Simulation summary

crystal; space group; case; theory; remark; result
amorphous phase of In-Ga-Zn-O with 1:3:6 cation stoichiometry; -; "O atom (bonded to 3 Ga; 3.63 Å from the defect) at an O vacancy holding one H (charge -1; as H on metal; the missing O was bonded to 1 In, 1 Ga and 2 Zn; nearest metals Zn at 1.6 Å, Zn at 1.8 Å, Ga at 2.2 Å, In at 2.3 Å and Zn at 2.6 Å)"; DFT (r2SCAN); "such values missed their lab check; a learned potential made the glass; it may ionize in a larger cell; metals trap two of the electrons, and in HSE06 such forms are almost never as stable as charge +1"; "¹⁷O C_Q 4.70 MHz; asymmetry parameter of the nuclear quadrupole interaction 0.73"
clean β-Si3N4(0001) slab; -; "N atom (in C6H18N3Si; bonded to 2 C and Si, and to Si of the surface; N-C 1.49 Å, N-Si 2.09 Å, N-surface Si 1.80 Å) of reacted SiH(NMe2)3 (split into C6H18N3Si (on N and Si) and H (on N)), coverage 0.67 per nm²"; r²SCAN ΔSCF on r²SCAN+rVV10 geometries; "not checked against measurements; the surface is metastable, as it has a lower form; other products may be lower"; "ΔBE(N 1s) vs. N bonded to 2 C and Si in SiH(NMe2)3(g) 1.20 eV; ΔBE_initial(N 1s) vs. N bonded to 2 C and Si in SiH(NMe2)3(g) 2.67 eV; final-state component of the N 1s XPS shift relative to N with 2 C and Si neighbors in gaseous tris(dimethylamino)silane -1.47 eV"
Co; P63/mmc; step along [-12-10] (that of faces tilted towards (0001)) on the (10-11) surface, unreconstructed, terrace ending in a close pair of planes, one layer high, from the vicinal (20-23) surface with terraces 10.0 Å wide, lowest-energy edge termination in PBEsol, whose least coordinated atom is Co with 7 neighbours; LDA on rescaled PBEsol geometries; such dipoles came out smaller than the few measured ones; electric dipole moment of one repeat length of step (positive for work function change ΔΦ < 0) 0.128 D
Nb4N3; I4/mmm; interstitial Cl, under 1 bar of Cl2, if no compound forms; r²SCAN+rVV10 on rescaled r²SCAN geometries; not checked against measurements; "log₁₀ solubility of Cl (Cl/host atomic ratio) at 100 °C -37.6; log₁₀ solubility of Cl (Cl/host atomic ratio) at 400 °C -23.3; log₁₀ solubility of Cl (Cl/host atomic ratio) at 800 °C -16.6"
monoclinic gallium oxide; -; Li-N pair (Li_Ga–N_O), charge +2, spin 1/2, on the Ga site with 4 O at a mean 1.84 Å and the O site with 3 Ga at a mean 1.87 Å, about C1 symmetry, nucleus: O with 4 Ga at 1.88 to 2.10 Å, 3.63 Å from the atom with the most spin; r²SCAN on HSE06 geometries; in a test radical the isotropic part was over 25% off the all-electron value; "¹⁷O Fermi contact term -8.12 MHz; anisotropic part b of the ¹⁷O hyperfine interaction (A∥ = a_iso + 2b) -1.34 MHz"
isolated Ti adatom at the B-type step (triangular microfacet) on Cu(111); -; -; transition-state theory on RPBE with r²SCAN+rVV10's prefactor; "the same calculation in r2SCAN+rVV10 missed its lab check on barriers; the prefactor is assumed, and may be tenfold off; only a scale, as the barrier is under 3 kT"; "k_ex,down per path (T = 100 °C) 1.5e+11 s⁻¹; k_ex,down per path (T = 250 °C) 3e+11 s⁻¹; k_ex,down per path (T = 400 °C) 4.5e+11 s⁻¹"
hydroxylated α-Al2O3(0001) slab carrying 15.3 bridging OH groups per square nanometer of surface; -; Al atom (bonded to 3 N, and to O of the surface) of intact adsorbed Al(NMe2)3, coverage 0.73 per nm²; r²SCAN ΔSCF on r²SCAN+rVV10 geometries; not checked against measurements; "core-level Al 2p3/2 binding-energy shift (relative to Al bonded to 3 N in gaseous Al(NMe2)3) -1.26 eV; initial-state part of the Al 2p3/2 shift (relative to Al bonded to 3 N in gaseous Al(NMe2)3) -0.52 eV; final-state (screening) part of the Al 2p3/2 shift (relative to Al bonded to 3 N in gaseous Al(NMe2)3) -0.74 eV"
cubic ZnS (F-43m) doped with Al on 6.25% of the Zn sites (1.6×10²¹ cm⁻³); -; periodic array of neutral dopants, at the undoped r2SCAN lattice, no spin-orbit coupling; DFT (r2SCAN); the same calculation in HSE06 missed its lab check; "BM shift (undoped host, RBA, same electron density n) 1.323 eV; m*_e,opt of the undoped host in the RBA at matched carrier density 0.505 m_e; unscreened intraband plasma energy ħω_p of the dopant-free host with the Fermi level rigidly shifted to the same electron density 2.09 eV"
aqueous conversion of [Co(C2H7O7P2)(H2O)4]²⁺ (octahedral, singlet, ligand bound by 2 phosphoryl O, protonated at alcohol O and phosphoryl O ×3) to [Co(C2H7O7P2)(H2O)5]²⁺ (octahedral, singlet, ligand bound by 1 phosphoryl O, protonated at alcohol O and phosphoryl O ×3); -; "balanced by liquid water; ligand, in any protonation state: 1-hydroxyethane-1,1-diphosphonate"; ωB97M-V/SMD//B3LYP-D4 with no outer waters; not checked against measurements; standard Gibbs energy change at 25 °C 15.9 kJ/mol
individual lead atom adsorbed on Si(111) whose outermost atoms are each terminated by one chlorine atom; -; -; DFT (PBEsol); the same calculation in r2SCAN+rVV10 missed its lab check on barriers; hopping barrier along the easiest diffusion direction 0.259 eV
reaction CoCp(CO)2* → Co(CO)2* + (Cp)* on Co/Si-terminated CoSi(100) precovered with 6.4 Cl per nm²; -; 1.56 nm² cell; r²SCAN+rVV10//rev-vdW-DF2; "the same calculation in rev-vdW-DF2 missed its lab check on clean surfaces' barriers; the surface itself rearranges; the energy of spin polarization is rev-vdW-DF2's; the layer rearranges into a higher form than its reference, and a lower one may exist; DFT didn't follow the whole path; the slab's lower magnetic state isn't used"; transition-state energy relative to the adsorbed reactant 1.88 eV
La2O3(0001) (hexagonal, hydroxylated, 10.0 OH/nm²); -; "surface O atom (bonded to H and 3 La, and to Al of the adsorbate; 0.1 Å above the adsorbate-free surface's top heavy atom) beside the adsorbed product of the step O-H* + O-AlMeCl* → (O)2AlCl* + CH4 (earlier: AlMe2Cl monomer binds at O-H and loses Me as CH4), coverage 0.83 per nm²"; r²SCAN ΔSCF on r²SCAN+rVV10 geometries; "its lab check passed, but had no case like this; one of several forms of this termination; the surface is metastable, as it has a lower form; the substrate's O line converged slowly; the product may have lower forms; a little less sure, as it converged slowly"; "ΔBE(O 1s) vs. the substrate peak 3.43 eV; final-state (screening) contribution to the O 1s binding energy shift from the substrate line 1.77 eV"
diffusion of the pair of substitutional S and a vacancy on Si sites along the coincidence interface of C54 TiSi2(001) with Si-terminated 3C-SiC(111); -; matched at 3:7 surface cells, rotated by 10.7°, SiC strained by 1.6% and 1%, with a the shortest axis and c the longest; RPBE; "the same calculation in r2SCAN missed its lab check; an idealized interface"; segregation energy relative to the same defect in bulk TiSi2 (negative = favourable) -2.27 eV
zinc-blende gallium phosphide; -; As incorporated on the Ga sublattice (As_Ga), net spin 0 μB at charge 0 and 1 μB at charge -1; hybrid DFT (HSE06); such energies were too low in their lab check; "vertical defect-to-conduction-band transition energy, initial charge -1 0.76 eV; photon energy of vertical emission on hole capture at charge -1, if radiative 1.50 eV"
bare TiO2(110) in the rutile structure; -; ordered monolayer of the thiol C11H24S (R-SH → RS* + H*, R = undecyl, H* on a surface anion), 5.23 molecules per nm², 2 per cell; rev-vdW-DF2; "this kind of calculation missed its lab check; sensitive to the slab's thickness; such changes were mostly too negative; not every molecule is bonded to the surface; protons moved, so the layer isn't quite the equation's product"; surface-dipole contribution to the work function change on coating (vacuum-level step, no band bending) -0.98 eV
adsorbed Rh monomer on ML 1T-PtS2; -; -; transition-state theory on r²SCAN+rVV10; "this method missed its lab check on barriers; the search for paths was incomplete; a saddle lies slightly off the traced path"; "single-path hopping rate in the most favorable direction at 25 °C 9.4e+06 s⁻¹; single-path hopping rate in the most favorable direction at 100 °C 1.3e+08 s⁻¹; single-path hopping rate in the most favorable direction at 250 °C 2.7e+09 s⁻¹; single-path hopping rate in the most favorable direction at 400 °C 1.5e+10 s⁻¹"
HCl on Al/Ru-terminated RuAl(110); -; -; RPBE//rev-vdW-DF2; the same calculation in rev-vdW-DF2 missed its lab check; E_ad (negative = bound) 0.01 eV
gas-phase abstraction reaction of Hf(CH3O)4 with CH3 to give Hf(CH3O)3(HCHO) and CH4; -; -; ωB97M-V//ωB97X-D3(BJ); this method missed its lab check on activation energies; enthalpy barrier at 298 K with respect to the free reactants on the doublet potential energy surface 40.3 kJ/mol
freestanding (011)-oriented HfO2 thin film 8 cation layers thick, cut from the ferroelectric orthorhombic Pca2_1 phase; -; polar axis c, with 4 H2O taken up on each face and 1 × (H⁺ taken off on the positive face and H⁺ added on the negative face) per 37 Å² cell; PBEsol on r²SCAN+rVV10 geometries; "not checked against measurements; some molecules are loosely bound and turn easily; sensitive to the arrangement of H"; vacuum level offset ΔE_vac (positive polar face minus negative polar face) 0.73 eV
α-quartz SiO2; P3221; S on O's site next to interstitial O, charge -1, spin 1/2, about C1 symmetry, nucleus: O with 2 Si at 1.62 Å, 2.77 Å from the atom with the most spin; r²SCAN on HSE06 geometries; this charge is never the stable one; "¹⁷O NQCC -5.67 MHz; local spin population from Voronoi analysis 0.023 electrons"
amorphous In-Ga-Zn oxide (In:Ga:Zn = 1:4:1); -; O atom (bonded to 2 Ga and 1 Zn at 1.80 to 2.14 Å), defect-free, quenched sample 6; DFT (r2SCAN); "such values missed their lab check; a learned potential made the glass"; "¹⁷O C_Q -4.72 MHz; asymmetry parameter of the nuclear quadrupole interaction 0.49"
germanium (Ge); Fd-3m; Pb_Ge at the 90° Shockley partial, Burgers vector 1/6⟨112⟩, line along ⟨110⟩, glide plane (111), core structure: glide set, with the double-period reconstruction, one defect per 16.1 Å of line; dielectric-dependent r²SCAN hybrid on r²SCAN geometries; "the same calculation in r2SCAN missed its lab check in Si; an electronic state is unsure"; segregation energy to the dislocation for charge state 0, sign chosen so that positive means attraction 0.52 eV
Si/Sn co-substituted Pca2₁ ZrO2 (Si on 3.12% of cation sites, Sn on 3.12% of cation sites); -; stress-free, one quasi-random Zr30SiSnO64 cell, uniform polarization reversal with the polar and spacer layers swapping roles; DFT (PBEsol); "the same calculation in r2SCAN+rVV10 missed its lab check; real films switch at far lower fields"; "intrinsic E_c from the steepest slope of the path (forward) 7.2 MV/cm; homogeneous-switching coercive field from the path's steepest slope, backward 5.5 MV/cm"
polar orthorhombic (Pca21) ZrO2 with Sr on 3.12% of the cation sites, compensating vacancies on 1.56% of the O sites and uncompensated vacancies on 3.12% of the O sites; -; stress-free, one quasi-random Zr31SrO61 cell, single domain, axis 1 the long one and 3 along the polarization as counted from fluorite; DFT (PBEsol); not checked against measurements; "e33 -1.79 C/m2; e31 -0.97 C/m2; e32 -1.64 C/m2; e15 -0.14 C/m2; e24 0.71 C/m2"